Calculated properties

Task: estimate the HISS result for N on O's site in amorphous In-Ga oxide (In:Ga = 2:1) (at an O site originally bonded to Ga at 1.87 Å, Ga at 1.89 Å, In at 2.41 Å, In at 2.47 Å, Fermi level at the conduction band minimum, against ½N2 and ½O2) (remark: a learned potential made the glass; not checked against measurements, and a related check on crystals missed; a single hole may be bound too weakly; one site in one model; a lower form of another sort isn't counted).
Answer: formation energy (charge 0) 4.83 eV

Q: What does r2SCAN+rVV10//rev-vdW-DF2 give for Ti(N(CH3)2)2Cl adsorbed on N/Ti-terminated TiN(100) (remark: the same calculation in rev-vdW-DF2 missed its lab check)?
A: The formation energy (against Ti(s), CH4(g), NH3(g), HCl(g) and H2(g)) is -0.70 eV.

Q: What does RPBE//rev-vdW-DF2 give for AlH(N(CH$_{3}$)$_{3}$) on Ni(111) (remark: the same calculation in rev-vdW-DF2 missed its lab check; some starts fell apart, so it may be short-lived)?
A: The formation energy (against Al(s), CH4(g), NH3(g) and H2(g)) is 1.95 eV.

Q: What does optB88-vdW//rev-vdW-DF2 give for Al(CH$_{3}$)* on Ru(10-11) (remark: the same calculation in rev-vdW-DF2 missed its lab check)?
A: The formation energy (against Al(s), CH4(g) and H2(g)) is -1.58 eV.

Task: estimate the DD-PBE0 result for an O vacancy in amorphous In-Ga oxide (In:Ga = 3:1) (mean over sites, Fermi level at the conduction band minimum, against ½O2) (remark: a learned potential made the glass; not checked against measurements; some of its traps are shallow in r2SCAN, and may ionise in a larger cell).
Answer: formation energy (charge 0) 3.55 eV

Q: What does rev-vdW-DF2 give for SiCl adsorbate on the silicon-terminated (112) face of tetragonal-phase WSi$_{2}$ (remark: this method missed its lab check)?
A: The formation energy (against SiH4(g), HCl(g) and H2(g)) is -1.12 eV.

Q: What does DFT (r2SCAN) give for a neutral Ta vacancy in Ta2C (space group P-3m1) (rich limits set by the pure elements or spontaneous vacancies, ignoring other compounds) (remark: not checked against measurements)?
A: The formation energy (Ta-rich) is 5.46 eV and the formation energy (C-rich) is 4.36 eV.

Q: What does rev-vdW-DF2 give for Ti(CH3)Cp2 adsorbed on Si-terminated C54-TiSi2(111) (remark: this method missed its lab check; some starts fell apart, so it may be short-lived)?
A: The formation energy (against Ti(s), CH4(g) and H2(g)) is 9.66 eV.

Task: estimate the optB88-vdW//rev-vdW-DF2 result for CH$_{3}$CH$_{2}$C adsorbate on Al$_{3}$Ta(110), Al-terminated (remark: the same calculation in rev-vdW-DF2 missed its lab check).
Answer: formation energy (against CH4(g) and H2(g)) 2.49 eV

Task: estimate the HISS result for interstitial H near the interface of SiO2 on Si(001) under 1.5% biaxial compression (0.5 Å into the amorphous SiO2 from interface 1, bonded to 1 Si at charge +1, bonded to 1 Si at charge -1, Fermi level at the VBM of Si, against H2 molecules) (remark: one site in one model; not checked against measurements).
Answer: formation energy (charge +1) -0.86 eV

Task: estimate the RPBE//rev-vdW-DF2 result for Mo(CO)2 adsorbed on Mo(110) precovered with 10.7 N per nm² (1.12 nm² cell) (remark: the same calculation in rev-vdW-DF2 missed its lab check on clean surfaces; the surface itself rearranges; the layer has a lower arrangement that the search missed).
Answer: formation energy (against Mo(s), CH4(g), H2O(g) and H2(g)) 4.08 eV and change in adsorption energy from the clean surface (positive if weaker) 1.05 eV

Q: What does DFT (r2SCAN) give for interstitial O in non-crystalline Ga-Zn oxide of metal ratio Ga:Zn = 5:1 (at a site where it rests at charge 0 as a peroxide ion, with O bonded to Zn at 2.05 Å, Ga at 2.11 Å, Ga at 2.34 Å, and O bonded to Ga at 1.83 Å, Fermi level at the conduction band minimum, against ½O2) (remark: a learned potential made the glass; not checked against measurements, and a related check on crystals missed; one site in one model)?
A: The formation energy (charge 0) is 0.94 eV and the formation energy (charge -2) is -1.85 eV.